Calculations on a surface Ru atom (bonded to 9 Ru, and to B and Cl of the adsorbate; 0.1 Å above the adsorbate-free surface's top heavy atom; one of 3 alike) beside the adsorbed product of the step BCl3 → BCl2* + Cl* on pristine Ru(0001) (coverage 0.99 per nm²) with r²SCAN on r²SCAN+rVV10 geometries (remark: the product may have lower forms) yield a Q$_{Bader}$ of Ru (ground state) of 0.06 e and a Bader charge of Ru with the core hole (hole charge included) of -0.23 e.